Simulation summary

We ran DFT-PBEsol on the band of the symmetric Si-Cl stretch of Cl bonded to Si (one mode per cell) at the reacting site after the step O-SiMe3* + SiCl4 → O-SiCl3* + SiMe3Cl (earlier: SiMe3(NMe2) binds at O-H and loses NMe2 as HNMe2) on α-cristobalite SiO2(101) with 4.9 single silanols per nm² (1.6 nm² cell) (remark: such values missed their lab check in r2SCAN+rVV10; the product may have lower forms; less sure, as it couples to atoms that were held) and found that its harmonic normal-mode frequency is 441 cm⁻¹.

We ran RPBE at r2SCAN's lattice on interstitial N in 3C-SiC [F-43m] (3C polytype, charge 0, C2v symmetry, local vibrational mode: the 2nd highest of 4, mostly of atoms other than the defect's N) and found that its mode frequency (harmonic) is 1031 cm⁻¹.